First-principles data

Q: What does CHGNet 0.3.0 (machine-learned potential) give for the tetragonal CsCuF3(101) surface (space group P4/mbm, tetragonal) (10.0 Å thick)?
A: The surface energy is 0.2 J/m2.

Task: estimate the r²SCAN result for orthorhombic Hf4N (space group Cmmm, orthorhombic).
Answer: formation energy -0.8 eV/atom

Task: estimate the r2SCAN+SOC result for monoclinic Ba3LaS4 (space group P2/c, monoclinic).
Answer: theoretical band gap 0.0 eV

Task: estimate the GGA-PBEsol result for a (101) slab of Mg2HfZn3 (slab thickness ca. 12 Å, Miller indices {310} in the underlying cubic lattice, Li substitution at the outermost Mg positions).
Answer: mean distance to the nearest neighbour 2.761 Å, height between the outermost atoms 11.32 Å and distance from a replaced site to the nearest atom of the rest of the film 2.654 Å